First-principles data

crystal; case; method; remark; activation energy (from an intermediate) [eV]; saddle-point energy relative to the reactant asymptote [eV]
α-cristobalite SiO2(101) surface with 4.9 single silanol groups/nm²; "reaction Zr-O-H* + SiH3(NiPr2) → Zr-O-SiH3* + HNiPr2 (next cycle's ligand exchange; following O-H* + ZrCl4 → O-ZrCl3* + HCl and then O-ZrCl3* + H2O → O-ZrCl2(OH)* + HCl and then O-ZrCl2(OH)* + H2O → O-ZrCl(OH)2* + HCl and then O-ZrCl(OH)2* + H2O → O-Zr(OH)3* + HCl; the grafted Zr is bonded to one O and one OH of the surface), 1.63 nm² cell"; HSE06-D3(BJ)//r²SCAN+rVV10 with a ωB97M-V cluster correction; "r2SCAN+rVV10 missed its lab check on barriers; a higher saddle may lie on the way"; 0.43; -0.80